DFT results

Formula	Symmetry	System	Functional	Remark	Result
lanthanum niobium selenide (LaNbSe4)	#15	-	GGA-PBEsol	-	incompressibility 61 GPa
MnAu5	Cmmm	-	r²SCAN	without LO-TO splitting	top zone-centre optical mode 164 cm-1
intermetallic TaV2W2Mo	#38	keeping the TaNb2W2Mo lattice	GGA-PBEsol	-	density of states within about 0.2 eV of the Fermi energy 1.005 states/eV per atom; directionally averaged bare plasma frequency 5.866 eV; product of resistivity and electron mean free path, averaged over directions 7.340 10⁻¹⁶ Ω m²
ordered Hg0.5Zn0.5S0.75Se0.25	#160	-	r²SCAN	-	volume 23.5 Å³ per atom
ordered Ge0.5Si2Sn0.5C2	#82	-0.75% axial strain in the [001] direction	GGA-PBEsol	without LO-TO splitting	top zone-centre optical mode 762 cm-1
AlNaNH	#186	-	r²SCAN	-	calculated energy band gap 3.96 eV
Ca4BiS2I	I4/mmm	-	PET-OMAD-S (machine-learned potential)	-	enthalpy of formation -1.57 eV per atom
yttrium nickel silicide (YNiSi2)	#166	-	LDA	-	enthalpy of formation -0.87 eV per atom